Simulation summary

With PBE+D3(BJ), we obtain for Cl2NbP2Sc (Pm) a lowest zone-center optical phonon frequency (negative if imaginary) of 150.6 cm-1.
Calculations on Mg3O4Zn (Cmmm) (uniaxial strain ∥ [010]: -1.6%) with PET-OMat-S (machine-learned potential) yield a lowest zone-center optical phonon frequency (negative if imaginary) of 138.6 cm-1.
Calculations on Ge3Si5 (Pmm2) (+2% (001) biaxial strain) with PET-OMat-S (machine-learned potential) yield a lowest zone-center optical phonon frequency (negative if imaginary) of 86.21 cm-1.
Calculations on hcp cadmium metal (uniaxially strained by +2.25% along [11-20], zero transverse strain) with PBEsol yield a lowest zone-center optical phonon frequency (negative if imaginary) of 37.75 cm-1.
Calculations on CoRh (P-6m2) (+1.2% (10-10) biaxial strain) with PBEsol yield a lowest zone-center optical phonon frequency (negative if imaginary) of 154.2 cm-1.
Calculations on GaN2Sc (P3m1) with PBEsol yield a lowest zone-center optical phonon frequency (negative if imaginary) of 144.8 cm-1.
Calculations on cubic perovskite BTO (-2% (001) biaxial strain) with PBE yield a lowest zone-center optical phonon frequency (negative if imaginary) of -281.1 cm-1.
With MACE-MPA-0 (machine-learned potential), we obtain for CoMo7 (Cmmm) a lowest zone-center optical phonon frequency (negative if imaginary) of 97.45 cm-1.
Calculations on titanium monosilicide (TiSi) (Cmmm) (applied [010]–[001] shear of +1.12%) with LDA yield a lowest zone-center optical phonon frequency (negative if imaginary) of 132.4 cm-1.
With PET-OMat-S (machine-learned potential), we obtain for AlN4Sc3 (Pmmm) a lowest zone-center optical phonon frequency (negative if imaginary) of -26.46 cm-1.
With LDA, we obtain for BrIPb (P3m1) (-0.8% (0001) biaxial strain) a lowest zone-center optical phonon frequency (negative if imaginary) of 78.36 cm-1.
With r2SCAN, we obtain for AuCu3-type ThSn3 (Pm-3m) a lowest zone-center optical phonon frequency (negative if imaginary) of 71.70 cm-1.